NaRbCsAs (P6₃mc, no. 186), P = 1 GPa; HSE06; computed band gap E_g: 0.9 eV
PbFe₂Mn₄Si (P4̄m2, no. 115); PBEsol (remark: doubtful); atomic volume: 12 Å3/atom
Ga₃Ca₃Si₂SbO₁₄ (P321, no. 150); HSE06; computed band gap E_g: 5.5 eV
WCo2 (Fd-3m); SCAN (remark: doubtful: it includes the strain energy of another functional's geometry); enthalpy of formation: 0.1 eV atom⁻¹